{"formula": "YAl3N4", "sg": "Cm", "xc": "r2SCAN", "remark": "doubtful: it includes the strain energy of another functional's geometry", "ΔH_f [eV atom⁻¹]": -1.50}